Computed values

With BEEF-vdW, we obtain for Ti7In4 (space group No. 166) (+1% uniaxial deformation along [0001]) (remark: doubtful) a magnetic moment of 0.16 μB/atom. With DFT (PBEsol), we obtain for CrFe2Pd (space group No. 225) (remark: not the ground state; doubtful; without LO-TO splitting) a highest zone-center phonon of 200 cm-1. With HSE06 hybrid DFT, we obtain for TiSb3P (space group Pm) (+3% uniaxial strain along [010]) a calculated band gap of 0.00 eV. Calculations on FeAlGe (space group No. 62) with DFT (PBEsol) yield a bulk modulus of 152 GPa. With DFT (PBEsol), we obtain for rock-salt ScSb (space group Fm-3m) a density of states within about 0.2 eV of the Fermi level of 0.186 states/eV per atom, a mean Fermi velocity of 6.924 10⁵ m/s, a shear modulus (Hill average) of 38.21 GPa, a Young's modulus (Hill average) of 97.43 GPa, an elastic constant C11 of 169.7 GPa and an elastic constant C12 of 23.32 GPa. With HSE06 hybrid DFT, we obtain for a free-standing 2D crystal of ZrSnSSe3 (uniaxial strain of +2% in the sheet plane, transverse to the shortest primitive vector, no Poisson relaxation) a calculated band gap of 0.85 eV. Calculations on Ni6Se (space group R-3m) with r2SCAN meta-GGA yield a formation energy of 0.13 eV/atom. With PBEsol+SOC, we obtain for KFeO3 (space group No. 221) (parallel spin configuration) a density of states within about 0.4 eV of the Fermi level of 0.440 states/eV per atom, a largest spin moment on one atom of 2.506 μB and a largest orbital moment on one atom, in size of 0.005 μB. Calculations on LaNiO6Cl (space group No. 149) with r2SCAN meta-GGA (remark: not the ground state) yield an elastic constant C33 of 207.4 GPa, an elastic constant C44 of 57.07 GPa, a largest spin moment on one atom of 1.634 μB, a Poisson's ratio (Hill average) of 0.336, a longitudinal speed of sound in a polycrystal of 6.556 km/s and a transverse speed of sound in a polycrystal of 3.255 km/s. Calculations on W3MoSi2 (space group No. 42) (+2% axial strain along [100] at fixed cross-section) with DFT (PBEsol) yield a density of states within about 0.2 eV of the Fermi level of 0.640 states/eV per atom, an energy relative to the unstrained cell of 7.468 meV/atom and a uniaxial stress, positive in tension of 8.177 GPa. Calculations on UCo6Ge6 (space group No. 191) (+0.8% uniaxial deformation along [11-20]) with DFT (PBEsol) (remark: doubtful) yield a density of states within about 0.4 eV of the Fermi level of 0.996 states/eV per atom, a spin polarisation near the Fermi level of 28.96 % and a largest spin moment on one atom of 1.551 μB. With MACE-MPA-0 (machine-learned potential), we obtain for Sr2HfSnO6 (space group No. 12) a lowest optical phonon at the zone centre (negative if imaginary) of 74.26 cm⁻¹. With DFT (PBEsol), we obtain for Pb4Ga4GeS12 (space group No. 114) (+2.4% (001) biaxial strain) (remark: without LO-TO splitting) a highest zone-center phonon of 387 cm-1. With LAK, we obtain for OsRuFe2P4 (space group No. 6) (remark: doubtful: it includes the strain energy of another functional's geometry) a formation energy of -0.23 eV/atom. With DFT (PBEsol), we obtain for MgZnGa2Al2O8 (space group Imm2) (-1% biaxial strain in the (001) plane) an electron effective mass of 0.30 m_e. With r2SCAN meta-GGA, we obtain for double perovskite Ca3WO6 (+2.4% uniaxial deformation along [100]) a median energy of the optical transitions of 8.293 eV, an energy relative to the unstrained cell of 3.653 meV/atom and a uniaxial stress, positive in tension of 4.003 GPa.